Calculated properties

| Compound | Space group | Case | Method | Remark | Result |
|---|---|---|---|---|---|
| MnFe3 | Pm-3m | +0.5% biaxial strain in the (001) plane | MEAM (force field) | - | strain energy 0.198 meV atom⁻¹; mean in-plane stress σ∥ (positive = tensile) 0.515 GPa |
| ordered In1.5Ga0.5O3 | R3 | (10-10) in-plane biaxial strain of -0.8% | PBEsol | - | calculated lowest direct bandgap 1.460 eV |
| GaIn2P3 | P3m1 | (0001) in-plane biaxial strain of +0.5% | PBEsol | - | hole effective mass (harmonic mean over directions) 0.141 m0; strain energy 0.491 meV atom⁻¹; mean in-plane stress σ∥ (positive = tensile) 0.723 GPa |
| S3W | Cmcm | - | LDA | - | DOS near EF (about ±0.2 eV) 0.361 states/eV per atom |
| ordered In0.5Ga0.5N | P3m1 | - | vdW-DF | doubtful: it includes the strain energy of another functional's geometry | heat of formation -0.20 eV/atom |
| BrCl2Na3 | I4/mmm | (110) in-plane biaxial strain of +3% | PBEsol | without LO-TO splitting | highest optical phonon frequency at Γ 206 1/cm |
| simple cubic Sb | - | external pressure of 0.5 GPa | RPBE | - | elastic stiffness c44 11.72 GPa |
| Cl6Cs2PbSn | P4/mmm | (001) in-plane biaxial strain of +2% | PBEsol | - | lattice constant a 5.679 angstrom; lattice constant c 11.06 angstrom; mass density 3.743 g/cm3; average nearest-neighbor distance ⟨dNN⟩ 3.020 angstrom; minimum first-shell distance around Cs 3.930 angstrom; longest Cs–neighbour distance in the first coordination sphere 4.016 angstrom |
| AlAs2B | I2_12_12_1 | - | PBEsol | - | hole effective mass (harmonic mean over directions) 0.293 m0 |
| AlGa2LuS6 | R3 | - | r2SCAN | - | mass density 4.539 g/cm3; average nearest-neighbor distance ⟨dNN⟩ 2.378 angstrom; lattice constant a 6.285 angstrom; lattice constant c 17.13 angstrom; average S-site bond length (4 nearest neighbors) 2.533 angstrom |
| Al3As6BiGa4 | I-4m2 | - | GFN1-xTB (tight binding) | without LO-TO splitting | highest optical phonon frequency at Γ 326 1/cm |
| CdCl2 | R-3m | - | PET-OMAD-S+D3(BJ) (machine-learned potential) | - | elastic stiffness c44 8.07 GPa; ν_VRH 0.297 |
| InGaAl2O6 | Cm | +0.5% biaxial strain in the (001) plane | HSE06@PBE | - | calculated band-gap energy 4.45 eV |
| ordered Hf0.5Zr0.5NiSi2 | Pm | (001) in-plane biaxial strain of +3% | LDA | - | longest Ni–neighbour distance in the first coordination sphere 2.836 angstrom; strain perpendicular to the (001) plane -3.354 % |
| NbPS6Sr | P312 | - | SevenNet-0 (machine-learned potential) | - | heat of formation -0.76 eV/atom |
| BaAg2V2O7 | I4/mmm | - | PBE+U | - | heat of formation -1.91 eV/atom |
| Co4Gd2Ge7Zr2 | I4/mmm | - | PBE+U | - | average volume per atom 16.4 Å³ per atom |
| BaS6SnTi2 | P4/mmm | same cell size and shape as PbTi2SnS6 | PBE | - | average nearest-neighbor distance ⟨dNN⟩ 2.566 angstrom; average Ba-site bond length (12 nearest neighbors) 3.409 angstrom |
| ordered RuGe0.5Si0.5 | P2_1 | -0.75% [010] uniaxial strain | PBE | - | longest Ru–neighbour distance in the first coordination sphere 2.983 angstrom; avg. transverse strain εT 0.277 % |
| CdPbSe2 | R-3m | - | PBEsol | - | bulk modulus B0 62 GPa |
| AuIn4 | Ccce | (001) in-plane biaxial strain of -1.5% | PBE | - | calculated band-gap energy 0.00 eV |
| CuNaTe | P4/nmm | - | PET-OMAD-S (machine-learned potential) | - | heat of formation -0.45 eV/atom |
| ordered Rb0.5K0.5Au | Fm-3m | - | r2SCAN | without LO-TO splitting | highest optical phonon frequency at Γ 99 1/cm |
| GeYSbS4 | I-4m2 | at 2 GPa | PET-MAD-S 1.6 (machine-learned potential) | - | average volume per atom 22.7 Å³ per atom |